Simulation summary

1T-hafnium disulfide [P-3m1] (at 2 GPa) was studied in r²SCAN+D3(BJ), where its ΔV/V equals -4.933 %.